Calculated properties

- half-Heusler TiCoSb (space group F-43m): B3LYP computed band gap 1.94 eV
- AlB2N3 (space group I-4m2): revPBE computed band gap 3.22 eV